Computed values

Crystal	Symmetry	Case	Theory	Result	lab value
CoGaSn2Te	P4/mmm	-	r²SCAN	mean Bader basin volume (Co) 14.7 Å³; mean Bader basin volume (Ga) 18.5 Å³; mean Bader basin volume (Sn) 22.9 Å³; mean Bader basin volume (Te) 36.0 Å³	-
Sr2BiFeO5	Cmc21	-	r2SCAN+U	hole mass (along c) 3.0 m_e; hole mass (along a) 4.7 m_e	-
Mg3Ir3Ga2	Immm	-	r²SCAN	mean Bader basin volume (Mg) 5.1 Å³; mean Bader basin volume (Ir) 26.0 Å³; mean Bader basin volume (Ga) 13.4 Å³	-
In3Te	Imm2	-	r2SCAN+rVV10	density 6.79 g/cm³	-
Sr3Pd2Ge4	C2/m	-	r²SCAN	unscreened plasma energy of free electrons 3.67 eV; least unscreened plasma energy over polarisations 1.17 eV; lowest plasmon 12.62 eV; sunlight absorbed by an opaque piece 52 %; daylight through a 10 nm film 37 %; width of hyperbolic range 0.64 eV	-
Fr2VS2	Ibam	-	r2SCAN+rVV10	mean Bader charge (Fr) 0.76 e; mean Bader charge (V) 1.23 e; mean Bader charge (S) -1.38 e	-
NbS3	P21/c	-	r2SCAN+rVV10	energy above hull 21 meV/atom; cohesive energy 4.95 eV/atom; density 4.09 g/cm³	NbS3 (distorted ZrSe3 type, P-1): density 4.143 g/cm³
ordered ZnSn0.5Ge0.5N2	I-4	-	r2SCAN shifted to the HSE06 gap	computed onset above band gap 0.01 eV; onset of direct absorption at 10 per μm 3.06 eV; direct absorption at 589 nm 2.8 per μm; efficiency of an ideal solar cell 0.5 μm thick by direct absorption 21.6 %	-
C28H26N2O4Ti	C2	-	r2SCAN+rVV10	electrons per atom (filled shells, N 2p) 3.9; band centre from the valence band top (filled shells, N 2p) -3.88 eV; electrons per atom (filled shells, H 1s) 0.7; band centre from the valence band top (filled shells, H 1s) -5.95 eV; electrons per atom (filled shells, Ti 3d) 2.3; band centre from the valence band top (filled shells, Ti 3d) -2.73 eV	-
NaSnVO5	C2/c	-	r²SCAN	hole mass (along c) 2.7 m_e; hole mass (along b) 16 m_e; hole mass (normal to the bc plane) 30 m_e	-
Ba3SrSb2O9	P-1	-	r²SCAN	elastic constant (C24) 7.3 GPa; elastic constant (C25) 3.0 GPa; elastic constant (C26) -1.2 GPa; elastic constant (C34) -1.0 GPa; elastic constant (C35) -7.2 GPa; elastic constant (C36) 1.8 GPa	-
Ba2AgWO6	C2/m	-	r²SCAN	mean electron mass 1.50 m_e	-
MgCdPdO4	Imma	-	r²SCAN	mean Bader charge (Mg) 1.75 e; mean Bader charge (Cd) 1.28 e; mean Bader charge (Pd) 1.47 e; mean Bader charge (O) -1.13 e	-
Mg2Pt3O8	R-3m	-	r²SCAN	hole mass (in the ab plane) 2.6 m_e; hole mass (along c) 3.0 m_e	-
SrTcO4F	C2/m	-	r²SCAN	electron density of states mass 3.3 m_e; effective density of conduction states at 300 K 1.5e+20 per cm³; distance to the next conduction band 0.04 eV; hole density of states mass 26 m_e; effective density of valence states at 300 K 3.4e+21 per cm³; distance to the next valence band 0.04 eV	-
C21H16Cl2O	C2/c	-	r2SCAN+rVV10	mean Bader charge (C) 0.03 e; mean Bader charge (H) 0.06 e; mean Bader charge (O) -1.18 e; mean Bader charge (Cl) -0.25 e	-
Mn2AuS4	Fd-3m	-	HSE06	computed gap of one spin 1.20 eV	-
La2CuGeN	P21/m	-	r²SCAN	reflectance (450 nm) 36 %; reflectance (550 nm) 33 %; reflectance (633 nm) 35 %; reflectance (650 nm) 35 %	-
V5W2Ir	I4/mmm	-	r²SCAN	volume 13.9 Å³/atom	-
Mn(SeO3)2	P21/c	-	r2SCAN+U	electrons per atom (filled shells, Mn 3d) 4.8; band centre from the valence band top (filled shells, Mn 3d) -3.92 eV; electrons per atom (filled shells, Se 4p) 2.0; band centre from the valence band top (filled shells, Se 4p) -4.69 eV; electrons per atom (filled shells, O 2p) 4.8; band centre from the valence band top (filled shells, O 2p) -2.75 eV	-
SmRu4B4	I41/acd	Ru-99 Mossbauer data	r²SCAN	isomer shift against Ru metal (Ru) -0.23 mm/s; quadrupole coupling (Ru) -0.44 mm/s; field gradient Vzz (Ru) -5.66 ×10²¹ V/m²; field gradient's asymmetry (Ru) 0.85	-
CaMgIn5	P4/mmm	-	r²SCAN	field gradient Vzz (Ca) -0.69 ×10²¹ V/m²; field gradient's asymmetry (Ca) 0.00; quadrupole coupling size (Ca) 0.679 MHz; highest NQR line (Ca) 0.145 MHz; field gradient Vzz (Mg) -0.20 ×10²¹ V/m²; field gradient's asymmetry (Mg) 0.00	-
C12H18ClIrO	P-1	-	r2SCAN+rVV10	energy of formation -0.18 eV/atom	-
K4Zn3SnF12	Im-3m	-	r²SCAN	electron density of states mass 3.7 m_e; effective density of conduction states at 300 K 1.8e+20 per cm³; distance to the next conduction band 0.71 eV; hole mass 1.1 m_e; hole density of states mass 1.1 m_e; effective density of valence states at 300 K 2.9e+19 per cm³	-